First-principles data

r²SCAN predicts that the (001) surface of CdSiP2 (space group I-42d) (ending in half a plane of P over CdSi) has a surface energy of 1.10 J/m2.
r²SCAN predicts that a (110)-oriented surface of Zr4C3O (space group Cmmm, orthorhombic) (outermost layer a half-occupied layer of CO, subsurface 2 Zr) has a surface energy of 2.54 J/m2.
r2SCAN+U gives the (100) surface of Sr2V3O8 (space group C2/m) (ending in Sr over 4 O) (remark: The ionisation energy lies outside the usual range, so it may be wrong) a surface energy of 1.03 J/m2.
r²SCAN gives a (001)-oriented surface of Pb2NbO2(SeO3)2Cl (space group P21, monoclinic) (outermost layer Cl, subsurface Pb and O) a surface energy of 0.33 J/m2.
r²SCAN gives the (100) surface of ZnAlON (space group Pca21) (ending in ZnAlON over ZnAlON) a surface energy of 1.74 J/m2.
r²SCAN gives the (10-10) surface of EuCdSn (space group P63mc) (ending in half a plane of Eu over CdSn) a surface energy of 0.97 J/m2.
r²SCAN gives a (001)-oriented surface of OI-hafnium oxide (outermost layer O, subsurface O and Hf) a surface energy of 1.94 J/m2.
r2SCAN+rVV10 predicts that the (111) surface of PdTe2 (space group Cmce) (ending in Te over Te and 2 Pd) has a surface energy of 0.63 J/m2.
r²SCAN gives a (001)-oriented surface of antimony oxychloride (space group P21/c, monoclinic) (outermost layer SbO, subsurface Cl) a surface energy of 0.27 J/m2.
r²SCAN predicts that a (100)-oriented surface of BaCr(PO4)2 (space group C2/m, monoclinic) (outermost layer O, subsurface O) has a surface energy of 0.80 J/m2.
r²SCAN gives a (010)-oriented surface of LaSi3N5 (space group P212121, orthorhombic) (outermost layer N, subsurface Si) a surface energy of 2.45 J/m2.
r²SCAN predicts that the (110) surface of La2NCl3 (space group Ibam) (ending in half a plane of Cl over Cl) has a surface energy of 0.38 J/m2.